formula & symmetry & case & theory & remark & result \\
\hline
InGaZnO$_4$ (IGZO) & P2/m & defect pair of a vacancy on the oxygen sublattice and an interstitial hydrogen atom, cation-ordered structure, O site coordinated by 3 In + 1 Zn, average distance 2.12 Å, total magnetic moment 1 μB for q = +2 and 0 μB for q = +1, metastable configuration for q = +1 & HISS & one charge is never the lowest (negative U); the pair isn't bound at some charges & configuration coordinate displacement ΔQ for the +2/+1 transition 7.06 amu^½ Å; max. atomic displacement, +2/+1 0.77 Å \\
amorphous SiO2 with 4.1 OH per nm² & - & band of the rock of CH3 bonded to Si (2 modes per cell) at the reacting site after the step O-H* + SiMe2(NMe2)2 → O-SiMe(NMe2)2* + CH4, 1.5 nm² cell & r2SCAN+rVV10 & such values missed their lab check in r2SCAN+rVV10; one small patch, and a learned potential made the glass; the product may have lower forms & lower end of the band's harmonic frequency range 795 1/cm; harmonic vibrational frequency of the band's highest mode 829 1/cm \\
bare Ru(0001) & - & C atom (in C4H4S; bonded to H and 2 C, and to Ru of the surface; one of 2 alike) of reacted thiophene (rearranged), coverage 0.99 per nm² & r2SCAN ΔSCF on r2SCAN+rVV10 geometries & not checked against measurements; other products may be lower & core-level C 1s binding-energy shift (relative to C bonded to H and 2 C in gaseous thiophene, after adding the adsorbate-free surface's work function) -1.28 eV; initial-state part of the C 1s shift (relative to C bonded to H and 2 C in gaseous thiophene, after adding the adsorbate-free surface's work function) 1.75 eV; final-state (screening) part of the C 1s shift (relative to C bonded to H and 2 C in gaseous thiophene, after adding the adsorbate-free surface's work function) -3.03 eV \\
monoclinic HfO2 & P21/c & Ir on Hf's site, net spin 1 μB at charge -2 and 0 μB at charge -3 & DD-r2SCAN & one charge is never the lowest (negative U) & E(2−/3−) - E$_{VBM}$ 4.68 eV; E$_{CBM}$ - E(2−/3−) 1.90 eV \\